When Cl at the (530)[001] Σ17 symmetric tilt GB in bcc Mo (Mo substitutional site, 0.6 Å off the boundary plane, 1 solute/0.87 nm²) is calculated with r2SCAN meta-GGA (remark: this method missed its lab check), the segregation energy ΔE_seg from a bulk Mo substitutional site (negative if bound) is -2.05 eV.